With DFT-r2SCAN, we obtain for Co3FeNi4 in I4/mmm a maximum local magnetic moment of 3.06 μ_B, a magnetization of 1.53 T, an absolute value of the spin polarization at EF of 43 % and an energy of the lowest non-ferromagnetic order relative to the ferromagnetic state of 125 meV per magnetic atom.
Calculations on the (010) surface of CdZn2Se3 in Cmc21 with r2SCAN+rVV10 yield a surface formation energy of 0.48 J/m2.
Calculations on BaGeO7Te2 in Ama2 with r2SCAN+rVV10 yield a cell volume per atom of 14.2 Å³ per atom.
With DFT-r2SCAN, we obtain for BeGa2O4(110) surface in I-4 an ionization potential of 7.23 eV.
Calculations on AlBi2La2MgO9Sr5 in Cmmm with DFT-r2SCAN yield a cell volume per atom of 18.9 Å³ per atom.
With HSEsol, we obtain for CsHgScSe3 in P21/m (remark: without LO-TO splitting) a highest phonon wavenumber at q = 0 (without LO–TO splitting) of 266 1/cm.
Calculations on antimony(V) selenide (Sb2Se5) in Ama2 with DD-RSH-CAM with spin-orbit coupling yield a calculated bandgap energy of 1.44 eV.
Calculations on MoSeTe(102) surface in Pm with r2SCAN+rVV10 (remark: may be polar) yield a surface formation energy of 0.80 J/m2.
Calculations on Fe5Si4Ti in R-3m with DFT-r2SCAN yield a calculated density of 6.91 g/cc, a decomposition energy (negative if stable) of 11 meV per atom and an E_coh of 5.04 eV/atom.
Calculations on Ta3CuAl2C in Fd-3m with DFT-r2SCAN yield a magnetization M of 0.00 Bohr magnetons per atom.
Calculations on CrN12Sn4Zn7 in Pmn21 with MS2 yield a cell volume per atom of 12.7 Å³ per atom.
Calculations on Ge3Pt4Sb2Te3 in R3 (temperature: 300, bands: hse06, carriers: holes, doping: 19) with AMSET without the carriers' screening of phonons (r2SCAN's bands fitted to HSE06's, with spin-orbit coupling) yield an AMSET-predicted Seebeck coefficient α at nh = 10¹⁹ cm⁻³ and T = 300 K of 281 uV/K, a p-type PF_max (AMSET, 300 K) of 159.9 μW/(cm K²), a p-type PF_max (AMSET, best axis, 300 K) of 161.2 μW/(cm K²), a p-type power factor anisotropy at room temperature (AMSET, best-axis peak over worst-axis value at the same doping) of 1.0 and a peak p-type ZT at room temperature with an assumed lattice thermal conductivity of 1.81.